Computed values

Task: estimate the r²SCAN result for interstitial O near the interface of amorphous HfO2 on amorphous Al2O3 (0.9 Å into the amorphous HfO2 from interface 1, bonded to 1 Hf + 1 O at charge +2, bonded to 2 Al + 1 Hf at charge -2) (remark: one site in one model; shallow levels aren't counted; includes a wider rearrangement of the stack; its depth differs with its charge).
Answer: stable charge state at the a-HfO$_2$ VBM 2 e and equilibrium defect charge in the n-type limit, E$_F$ = E$_C$ of amorphous HfO$_2$ -2 e

Task: estimate the TASK result for oxygen vacancy with 2 incorporated fluorine atoms near the interface of amorphous HfO$_2$ on amorphous SiO$_2$ (at a depth of 2.0 Å in amorphous HfO$_2$ from interface 1) (remark: one site in one model; shallow levels aren't counted).
Answer: stable charge state at the a-HfO$_2$ VBM 2 e and equilibrium defect charge in the n-type limit, E$_F$ = E$_C$ of amorphous HfO$_2$ 0.00 e